Calculated properties

tetragonal Rb₂YbMgSb₂ (P4̄m2, No. 115), 121Sb Mössbauer spectrum
functional: r2SCAN+rVV10
Sb Mössbauer isomer shift with respect to InSb: 1.15 mm/s
Sb quadrupole coupling constant: 7.70 mm/s
principal component of the electric field gradient at the antimony site: -17.6 ×10²¹ V/m²
quadrupole asymmetry parameter for antimony: 0.67

YSbTe (I4/mmm)
functional: r2SCAN+rVV10
atomic volume: 28.1 Å³/atom